Simulation summary

r2SCAN run on LaPtSnH2 in No. 194 finished: distance between the nearest platinum and hydrogen atoms = 1.70 Å, distance between the nearest tin and hydrogen atoms = 2.63 Å, distance between the nearest lanthanum and hydrogen atoms = 2.71 Å
r2SCAN run on Sr3Pt4Sn4 in No. 217 finished: distance between the nearest platinum and tin atoms = 2.57 Å, distance between the nearest strontium and platinum atoms = 3.39 Å
r2SCAN run on PrAg2Si2 in No. 139 finished: shortest Si–Si bond length = 2.33 Å, distance between the nearest silver and silicon atoms = 2.60 Å, distance between the nearest praseodymium and silicon atoms = 3.23 Å
r2SCAN run on ScMgZrCu in No. 99 finished: distance between the nearest magnesium and copper atoms = 2.76 Å, distance between the nearest scandium and copper atoms = 2.78 Å, shortest Zr–Zr bond length = 3.12 Å
r2SCAN run on Sr3Ag4Al4 in I-43m finished: distance between the nearest silver and aluminum atoms = 2.55 Å, distance between the nearest strontium and silver atoms = 3.33 Å
r2SCAN run on Ag5AuF6 in C2/m finished: distance between the nearest gold and fluorine atoms = 2.00 Å, distance between the nearest silver and fluorine atoms = 2.28 Å
r2SCAN+rVV10 run on Tl3Dy3HfS8 in R-3m finished: distance between the nearest hafnium and sulfur atoms = 2.58 Å, distance between the nearest dysprosium and sulfur atoms = 2.71 Å, distance between the nearest thallium and sulfur atoms = 3.18 Å
r2SCAN+rVV10 run on CsAg2InCl6 in No. 146 finished: distance between the nearest indium and chlorine atoms = 2.54 Å, distance between the nearest silver and chlorine atoms = 2.69 Å, distance between the nearest cesium and chlorine atoms = 3.29 Å